Simulation summary

crystal; symmetry; system; theory; result
orthorhombic CdMg4SSe4; Imm2; -; PBE; electron effective mass 0.19 m_e
Cu2InAlO4; C2/m; +1% biaxial strain in the (001) plane, other dimensions held; HSE06; calculated band gap 2.23 eV